Calculated properties

ordered Sn₀.₃₁₂₅Ge₀.₄₃₇₅Si₀.₂₅ [P3m1], indium at the tin position (next to 4 Ge), 1/15 substitution; PBEsol+D3; calculated energy of the lowest unoccupied state relative to the highest occupied state: 0.000 eV
InAlS2 [C2]; HSEsol; CBM effective mass: 0.38 m_0